Calculated properties

Crystal & Symmetry & System & Method & Trap depth of the deepest defect level, relative to the nearest band edge [eV] & Acceptor CTL w.r.t. VBM [eV] & Classical capture barrier [eV] & Photon energy at the acceptor emission maximum [eV] \\
\hline
CdBeS$_2$ & Pca2$_1$, No. 29 & phosphorus on the sulfur site & r²SCAN+rVV10, against HSE06's band edges & 1.36 & 1.36 & 2.20 & 1.86 \\